Calculated properties

compound	space group	case	theory	remark	result
Cu₂CdSnTe₄	No. 121	copper-site magnesium, 1 in 8	HSE06	doubtful: it includes the strain energy of another functional's geometry	substitution energy -0.60 eV
RuRhCo	No. 107	-	PBEsol	-	bulk modulus 282 GPa